formula & space group & system & functional & remark & formation enthalpy [eV] & experiment \\
\hline
Cd2 P1 Sb1 Sr1 & P3m1 & neutral V$_\text{P}$ center, supercell size: 30 atoms, reference: pure elements & PET-OMat-S (machine-learned potential) & - & 1.7 & - \\
Al2 Co3 Ge1 O8 & Imm2 & neutral V$_\text{Co}$ center (4-fold site), supercell size: 28 atoms, reference: pure elements & r²SCAN & doubtful: it includes the strain energy of another functional's geometry & 3.1 & - \\
SiGe & I-4m2 & neutral Si vacancy (next to 2 Ge and 2 Si), 30-atom cell, Si-rich & GGA-PBE & doubtful: it includes the strain energy of another functional's geometry & 2.8 & - \\
C2 Si1 Ta1 & R3m & neutral V$_\text{C}$ center (next to 3 Si and 1 Ta), supercell size: 28 atoms, reference: pure elements & PET-OMAD-S (machine-learned potential) & - & 1.4 & - \\
Al1 Co2 Fe3 & P4/mmm & neutral C$_\text{i}$ center, supercell size: 24 atoms, reference: pure elements & MACE-MPA-0 (machine-learned potential) & - & 1.5 & - \\
As2 Ga1 In2 Sb1 & P3m1 & neutral As$_\text{Ga}$ center, supercell size: 24 atoms, reference: pure elements & MACE-MPA-0 (machine-learned potential) & - & 1.3 & - \\
Ca1 F6 Sr2 & P-3m1 & neutral V$_\text{Sr}$ center, supercell size: 36 atoms, reference: pure elements & DFT-LDA & - & 14.7 & - \\
Cd4 Hg2 S5 Te1 & P1 & neutral V$_\text{Cd}$ center (site 1 of 4), supercell size: 24 atoms, reference: pure elements & PET-OMat-S (machine-learned potential) & - & 3.4 & - \\
Ti8Si7Ge & C2/m & neutral Si vacancy (site 1 of 5), 32-atom cell, from the pure elements & PET-OMat-S (machine-learned potential) & - & 1.9 & - \\
thorium oxyselenide & P4/nmm & neutral V$_\text{Se}$ center, supercell size: 24 atoms, reference: pure elements & GGA-PBEsol & - & 3.9 & - \\
Al1 Ga2 P3 & P-1 & neutral V$_\text{P}$ center (next to 3 Ga and 1 P), supercell size: 24 atoms, reference: pure elements & r²SCAN & doubtful: it includes the strain energy of another functional's geometry & 2.7 & - \\
BN & P-6m2 & neutral N interstitial, 48-atom cell, B-rich & rSCAN & doubtful: it includes the strain energy of another functional's geometry & 8.3 & - \\
O7 Sc1 Si2 Y1 & C2 & neutral O$_\text{i}$ center, supercell size: 33 atoms, reference: pure elements & GGA-PBEsol & - & 1.6 & - \\
Ga6 Nb1 V1 & C2/m & neutral Va$_\text{Ga}$ center (next to 8 Ga, 2 Nb and 2 V), supercell size: 24 atoms, reference: pure elements & GGA-PBE & doubtful: it includes the strain energy of another functional's geometry & 0.8 & - \\
Ga4AlPSb4 & Cm & neutral Sb vacancy (site 3 of 4), 30-atom cell, from the pure elements & DFT-LDA & doubtful: it includes the strain energy of another functional's geometry & 3.1 & - \\
diamond-cubic germanium & - & neutral V$_\text{Ge}$ center, supercell size: 32 atoms, reference: pure elements & PET-MAD-S 1.6 (machine-learned potential) & - & 2.5 & Ge (Fd-3m): vacancy formation energy 2 eV (quenching) \\
F6 Ir1 Rb2 & P-3m1 & neutral F$_\text{i}$ center, supercell size: 27 atoms, reference: pure elements & r²SCAN & doubtful: it includes the strain energy of another functional's geometry & -0.8 & - \\
C1 Nb1 V1 & P3m1 & neutral Va$_\text{Nb}$ center, supercell size: 27 atoms, reference: pure elements & GGA-PBEsol & - & 4.5 & - \\
Al1 Ga1 N2 & P3m1 & neutral V$_\text{N}$ center (next to 3 Al and 1 Ga), supercell size: 36 atoms, reference: pure elements & PET-OMat-S (machine-learned potential) & - & 4.1 & - \\
Ni3 Pt1 Si4 & Pm & neutral Pt$_\text{Ni}$ center (site 3 of 3), supercell size: 32 atoms, reference: pure elements & GGA-PBEsol & - & -0.1 & - \\
wurtzite AlAs & P63mc & neutral As vacancy, 48-atom cell, As-rich & PBE+D3 & doubtful: it includes the strain energy of another functional's geometry & 4.4 & - \\
Cd1 O3 Zn2 & P6$_{3}$mc & neutral V$_\text{Zn}$ center (site 2 of 2), supercell size: 36 atoms, reference: pure elements & GGA-PBEsol & - & 5.3 & - \\
Al3 Au1 La1 & I4mm & neutral Al$_\text{Au}$ center, supercell size: 25 atoms, reference: pure elements & GGA-PBEsol & - & 1.4 & - \\
Li2Si & R-3m & neutral Si vacancy, 24-atom cell, Si-rich & GGA-PBEsol & - & 1.1 & - \\
antiperovskite Ti$_{3}$TlC & - & neutral V$_\text{Tl}$ center, supercell size: 35 atoms, reference: pure elements & GGA-PBEsol & - & 3.6 & - \\
Al1 Ga1 In1 P3 & Cm & neutral V$_\text{P}$ center (next to 1 Al, 2 Ga and 1 In), (100) biaxial strain ε = +1.6% (indexed on the ordered crystal's axes), 36 atoms per cell, elemental reference states & GGA-PBEsol & - & 3.2 & - \\
In1 O3 Sc1 & R32 & neutral V$_\text{Sc}$ center, supercell size: 40 atoms, reference: pure elements & GGA-PBE & - & 13.2 & - \\
Hf1 N2 Ti1 & P2/m & neutral V$_\text{Ti}$ center (site 1 of 2), supercell size: 24 atoms, reference: pure elements & GGA-PBE & - & 2.2 & - \\
zinc metasilicate & Imm2 & neutral Zn$_\text{Si}$ center (site 2 of 2), supercell size: 30 atoms, reference: pure elements & SevenNet-0+D3(BJ) (machine-learned potential) & - & 7.4 & - \\
Eu1 Se4 Y2 & I-42d & neutral V$_\text{Se}$ center, supercell size: 28 atoms, reference: pure elements & PET-OMat-S (machine-learned potential) & - & 3.6 & - \\
Ge2 Sn1 & P3m1 & neutral F$_\text{i}$ center, 24-atom cell, Ge-rich growth conditions & PET-MAD-S 1.6 (machine-learned potential) & - & -2.2 & - \\
SnGeSi6O16 & C2 & neutral O vacancy (site 3 of 8), 24-atom cell, from the pure elements & GGA-PBE & doubtful: it includes the strain energy of another functional's geometry & 3.7 & - \\